DFT results

Task: estimate the rev-vdW-DF2 result for a 2D sheet of ordered HfSTe0.75Se0.25 (remark: doubtful: it includes the strain energy of another functional's geometry).
Answer: enthalpy of mixing from the two-dimensional end members HfSTe and HfSSe of the same structure type 0.846 meV per atom

Q: What does HSE06 give for a 2D sheet of ordered HfSTe0.5Se0.5 (remark: doubtful: it includes the strain energy of another functional's geometry)?
A: The enthalpy of mixing from the two-dimensional end members HfSTe and HfSSe of the same structure type is 0.949 meV per atom.